DFT-r2SCAN gives Mg2SnS3 (010) in Immm, No. 71 (slab thickness = 5.5 Å) an E_vac − E_CBM of 2.65 eV.
rev-vdW-DF2 predicts that a free-standing 2D crystal of TiS3 has an E_vac − E_CBM of 5.29 eV.
DFT-r2SCAN gives ordered Si1.5Ge0.5C (100) in Imm2, No. 44 (slab thickness = 6.4 Å) an E_vac − E_CBM of 4.81 eV.
DFT-PBEsol predicts that ordered SrHf0.5Ti0.5O3 (100) in I4/m, No. 87 (slab thickness = 5.6 Å) has an E_vac − E_CBM of 1.81 eV.
DFT-PBEsol gives the (010) surface of Cs2HfS3 in P21/m (7.7 Å film) an E_vac − E_CBM of 1.86 eV.
PBEsol+D3 predicts that 2H-AlP (10-10) (slab thickness = 10.0 Å) has an E_vac − E_CBM of 4.01 eV.
HSE06@PBE gives the (111) surface of K2PdCl6 in Fm-3m (11.5 Å film) an E_vac − E_CBM of 5.34 eV.
MS2 gives Si2CGe (11-20) in P3m1, No. 156 (slab thickness = 3.4 Å) an E_vac − E_CBM of 4.44 eV.
DFT-r2SCAN gives a free-standing 2D crystal of BiSbSeTe2 (remark: doubtful) an E_vac − E_CBM of 4.01 eV.
DFT (LDA) gives a sheet of Cd2AsPSe6 in R3 (1 layer) (remark: doubtful) an E_vac − E_CBM of 5.14 eV.
DFT-PBEsol gives ordered Mg0.2Cd0.8Se (100) in I-4m2, No. 119 (slab thickness = 4.3 Å) an E_vac − E_CBM of 3.81 eV.
DFT-r2SCAN predicts that a free-standing 2D crystal of ordered GaTe0.5Se0.5 (remark: doubtful) has an E_vac − E_CBM of 3.66 eV.
PBE0@PBE predicts that α-PbF2 (010) in Pnma, No. 62 (slab thickness = 5.8 Å) has an E_vac − E_CBM of 1.11 eV.
DFT-PBEsol predicts that the (110) surface of LiH in Fm-3m (5.6 Å film) has an E_vac − E_CBM of 1.23 eV.
PBE+D4 predicts that GaAlAsBi (11-20) in R3m, No. 160 (slab thickness = 12.6 Å) has an E_vac − E_CBM of 3.99 eV.
HSE06@PBE predicts that MgCd2SeTe2 (11-20) in P3m1, No. 156 (slab thickness = 6.7 Å) has an E_vac − E_CBM of 3.43 eV.